{"formula": "amorphous B75Si25 at 2.494 g/cm³", "xc": "r2SCAN+rVV10", "remark": "a learned potential made the glass", "hydrostatic pressure [GPa]": -0.8}
{"formula": "amorphous B55C28N17 (mass density 2.530 g cm⁻³)", "xc": "r2SCAN+rVV10", "remark": "a learned potential made the glass", "hydrostatic pressure [GPa]": 1.8}
{"formula": "amorphous H7Si93 (mass density 2.303 g cm⁻³)", "xc": "r2SCAN+rVV10", "remark": "a learned potential made the glass", "hydrostatic pressure [GPa]": 1.5}
{"formula": "amorphous H22Si78 (mass density 2.140 g cm⁻³)", "xc": "r2SCAN+rVV10", "remark": "a learned potential made the glass", "hydrostatic pressure [GPa]": 2.5}
{"formula": "amorphous Si0.7H0.3 (mass density 1.919 g cm⁻³)", "xc": "r2SCAN+rVV10", "remark": "a learned potential made the glass", "hydrostatic pressure [GPa]": 0.6}
{"formula": "amorphous B25C48H27 (mass density 2.007 g cm⁻³)", "xc": "r2SCAN+rVV10", "remark": "a learned potential made the glass", "hydrostatic pressure [GPa]": 4.3}
{"formula": "amorphous H10N7Si83 (mass density 2.344 g cm⁻³)", "xc": "r2SCAN+rVV10", "remark": "a learned potential made the glass", "hydrostatic pressure [GPa]": 1.7}
{"formula": "amorphous Si0.5C0.5 (mass density 2.86 g cm⁻³)", "xc": "r2SCAN+rVV10", "remark": "a learned potential made the glass", "hydrostatic pressure [GPa]": -7.8}
{"formula": "amorphous B27N25Si48 (mass density 2.576 g cm⁻³)", "xc": "r2SCAN+rVV10", "remark": "a learned potential made the glass", "hydrostatic pressure [GPa]": 1.3}
{"formula": "amorphous C40N11Si49 (mass density 2.613 g cm⁻³)", "xc": "r2SCAN+rVV10", "remark": "a learned potential made the glass; the glass is under strong stress", "hydrostatic pressure [GPa]": -12.5}
{"formula": "amorphous B10C46H32Si12 (mass density 2.359 g cm⁻³)", "xc": "r2SCAN+rVV10", "remark": "a learned potential made the glass", "hydrostatic pressure [GPa]": 9.2}
{"formula": "amorphous Si62B18H15C5 at 2.402 g/cm³", "xc": "r2SCAN+rVV10", "remark": "a learned potential made the glass", "hydrostatic pressure [GPa]": 3.6}